Calculated properties

## PaRuP (No. 187)
DFT (r2SCAN) results
ruthenium electric field gradient (V_zz): 22.3 ×10²¹ V/m²
EFG asymmetry (Ru): 0.00
Ru quadrupolar coupling magnitude: 248 MHz
frequency of the uppermost Ru NQR line: 74.4 MHz
phosphorus electric field gradient (V_zz): -0.92 ×10²¹ V/m²
EFG asymmetry (P): 0.00

## ZrTa2Te6 (C2/m)
r2SCAN+rVV10 results
imaginary dielectric function ε_2 (interband only) at 3 eV: 6.5
imaginary dielectric function ε_2 (interband only) at 5 eV: 11

## Ti4InN (Cmcm)
DFT (r2SCAN) results
shortest Ti–N bond length: 2.03 Å
shortest Ti–In bond length: 2.91 Å

## AgNb₂S₄ (No. 156)
r2SCAN+rVV10 results
400–700 nm absorption cross section per volume of a sphere in water in the small-particle limit: 6.6 μm²/μm³
700–1350 nm absorption cross section per volume of a sphere in water in the small-particle limit: 2.4 μm²/μm³

## EuAl2S4 (Cccm)
DFT (r2SCAN) results
density of states effective mass for electrons: 0.48 m_0
effective density of states in the conduction band at room temperature: 8.3e+18 cm⁻³
spacing of the two lowest conduction bands in the spin channel of the CBM: 0.39 eV
energy separation to the opposite-spin conduction band minimum: 0.40 eV
hole DOS effective mass: 39 m_0
effective valence band density of states (300 K): 6.2e+21 cm⁻³

## NaTl2CuTe2 (Ibam)
r2SCAN+rVV10 results
6s orbital population per Tl atom (occupied states): 1.9
mean energy of the filled thallium 6s states measured from the valence band edge: -5.20 eV
6p orbital population per Tl atom (occupied states): 1.2
3d orbital population per Cu atom (occupied states): 9.8
mean energy of the filled copper 3d states measured from the valence band edge: -1.81 eV
5s orbital population per Te atom (occupied states): 1.8

## La₃YCu₂ (No. 26)
DFT (r2SCAN) results
remark: metallic, and in good metals electrons carry most of the heat
B/G ratio: 2.44
compressional wave velocity: 3.23 km s⁻¹
transverse speed of sound: 1.66 km s⁻¹
average speed of sound: 1.86 km s⁻¹
T_D: 184 K
κ_min: 0.40 W/(m·K)

## SrCu₂Ge (No. 194)
DFT (r2SCAN) results
remark: metallic, and in good metals electrons carry most of the heat
B/G ratio: 1.99
compressional wave velocity: 4.25 km s⁻¹
transverse speed of sound: 2.33 km s⁻¹
average speed of sound: 2.60 km s⁻¹
T_D: 284 K
κ_min: 0.67 W/(m·K)